Computed values

## La2B4O9 (P-1)
r²SCAN+rVV10 results
volume: 10.2 Å³/atom

## LiBS3 (P21/c)
G₀W₀@r²SCAN, before the exciton results
calculated band gap by G0W0, before the exciton: 3.77 eV

## cesium holmium zinc telluride CsHoZnTe3 (Cmcm)
DFT (r2SCAN) results
lattice thermal conductivity in its best direction at 300 K by the Boltzmann equation in r2SCAN: 1.48 W/(m K)

## indium telluride In3Te (R-3m)
r²SCAN+rVV10 results
shear modulus: 19 GPa
Young's modulus: 49 GPa

## lanthanum tantalum oxide LaTa3O9 (P21/m)
hybrid DFT (HSE06) results
calculated least direct gap: 5.30 eV
density: 7.12 g/cm³
energy above competing phases: 152 meV/atom

## Ti3VC2Sb2 (P3m1)
DFT (r2SCAN) results
bulk modulus: 153 GPa

## Mn-Zn-Ga compound MnZn2Ga (P4/mmm)
DFT (r2SCAN) results
volume: 14.0 Å³/atom

## niobium rhenium silicide NbReSi (Ima2), (1 0 1) face
DFT (r2SCAN) results
surface energy: 2.26 J/m2